We ran r2SCAN on a nickel-for-palladium substitution (Ni(Pd)) (site 1 of 3) in La2Pd4Ga3Al intermetallic (#21) (1-in-12 replacement) and found that its lattice constant a is 6.036 Å, its unit-cell edge length b is 6.418 Å, its unit cell dimension c is 10.04 Å, its average bond length at the dopant site (4 nearest neighbors) is 2.403 Å and its relative variation of the volume per atom is -0.857 %. We ran r2SCAN+SOC on the (10-10) surface of Ba2PtCuZn6 intermetallic (#166) (d_slab = 7.6 Å) and found that its density of states within about 0.2 eV of the Fermi energy is 0.525 states/eV per atom. We ran PET-MAD-S 1.6+D3(BJ) (machine-learned potential) on AlZn5SeTe5 (#1) (short dopant–dopant distance) and found that its pair interaction energy (negative = attractive) is 0.750 eV. When the (11-20) surface of CdHg2ZnS4 (cadmium mercury zinc sulfide) (#156) (d_slab = 10.1 Å) is calculated with HSE06, the EA is 4.31 eV. When the ordered Mg0.5Zn0.5Se (100) surface (#33) (d_slab = 10.6 Å) is calculated with GAM (remark: doubtful: it includes the strain energy of another functional's geometry), the surface energy per unit area is 0.33 J/m2. We ran r2SCAN on a sheet of CoFCl (P21/m) (2 layers) and found that its EA is 5.06 eV. We ran HSEsol on a magnesium-for-aluminum substitution (Mg(Al)) (site 3 of 4) in ordered Ga0.375Al0.625N (#6) (1-in-10 replacement) (remark: doubtful) and found that its total spin moment per cell is 0.262 Bohr magnetons and its maximum site-projected spin moment is 0.059 Bohr magnetons. When PtIn5 intermetallic (#11) is calculated with r2SCAN, the calculated band-gap energy is 0.00 eV.